Simulation summary

a collision-limit estimate on ωB97M-V//PBE0-D3(BJ) with Lindemann falloff gives the gas-phase reaction NiCp2 → NiCp + Cp (remark: not checked against measurements; unsure, as CCSD(T) disagrees) a log k upper limit (base 10, k in s⁻¹) at 300 °C and 100 Pa N2 of -10.0. a collision-limit estimate on PBE0-D3(BJ) with Lindemann falloff gives the gas-phase reaction Zr(CH3)2Cp2 → Zr(CH3)2Cp + Cp (remark: not checked against measurements) a log k upper limit (base 10, k in s⁻¹) at 300 °C and 100 Pa N2 of -15.8. a collision-limit estimate on ωB97M-V//PBE0-D3(BJ) with Lindemann falloff predicts that the gas-phase reaction Al(EtCp)I2 → AlI2 + EtCp (remark: not checked against measurements) has a log k upper limit (base 10, k in s⁻¹) at 300 °C and 100 Pa N2 of -9.9. a collision-limit estimate on ωB97M-V//PBE0-D3(BJ) with Lindemann falloff predicts that the gas-phase reaction Al(CH3CH(CH3)O)(CH3)2 → Al(CH3CH(CH3)O)(CH3) + CH3 (remark: not checked against measurements) has a log k upper limit (base 10, k in s⁻¹) at 300 °C and 100 Pa N2 of -14.5. transition-state theory on r2SCAN-D4//PBE0-D3(BJ) with Lindemann falloff gives the gas-phase reaction Sc(N(CH3)2)3 → Sc(CH3NCH2)(N(CH3)2) + HN(CH3)2 (remark: the same calculation in ωB97M-V missed its lab check on main-group rates; the saddle lies below the separated products) a log k upper limit (base 10, k in s⁻¹) at 300 °C and 100 Pa N2 of -3.0. a collision-limit estimate on CCSD(T)//PBE0-D3(BJ) with Lindemann falloff gives the gas-phase reaction cyclo[C(CHCH3)CHCHCHCH] → cyclo[C(CHCH2)CHCHCHCH] + H (remark: not checked against measurements) a log k upper limit (base 10, k in s⁻¹) at 300 °C and 100 Pa N2 of -14.0. a collision-limit estimate on CCSD(T)//PBE0-D3(BJ) with Lindemann falloff predicts that the gas-phase reaction Nb(CH3O)5 → Nb(CH3O)4 + CH3O (remark: not checked against measurements) has a log k upper limit (base 10, k in s⁻¹) at 300 °C and 100 Pa N2 of -15.9. a collision-limit estimate on CCSD(T)//PBE0-D3(BJ) with Lindemann falloff predicts that the gas-phase reaction SiBr2I2 → SiBr2I + I (remark: not checked against measurements) has a log k upper limit (base 10, k in s⁻¹) at 300 °C and 100 Pa N2 of -10.0. a collision-limit estimate on r2SCAN-D4//PBE0-D3(BJ) with Lindemann falloff gives the gas-phase reaction CH3CH(CH3)NC(CH3)NC(CH3)CH3 → CH3CHNC(CH3)NC(CH3)CH3 + CH3 (remark: not checked against measurements) a log k upper limit (base 10, k in s⁻¹) at 300 °C and 100 Pa N2 of -4.9. a collision-limit estimate on r2SCAN-D4//PBE0-D3(BJ) with Lindemann falloff predicts that the gas-phase reaction Ni(iPr-dad)2 → Ni(iPr-dad) + iPr-dad (iPr-dad: 1,4-diisopropyl-1,4-diazabutadiene) (remark: not checked against measurements; a ground state's spin is unsure; the products need a change of spin) has a log k upper limit (base 10, k in s⁻¹) at 300 °C and 100 Pa N2 of -4.4. a collision-limit estimate on CCSD(T)//PBE0-D3(BJ) with Lindemann falloff predicts that the gas-phase reaction HiPr-amd → CH3CH(CH3)NHC(CH3)NCHCH3 + CH3 (HiPr-amd: N,N'-diisopropylacetamidine) (remark: not checked against measurements) has a log k upper limit (base 10, k in s⁻¹) at 300 °C and 100 Pa N2 of -9.7. a collision-limit estimate on PBE0-D3(BJ) with Lindemann falloff predicts that the gas-phase reaction CH3NC(CH3)NCH2 → CH3C(N)NCH2 + CH3 (remark: not checked against measurements) has a log k upper limit (base 10, k in s⁻¹) at 300 °C and 100 Pa N2 of -9.6.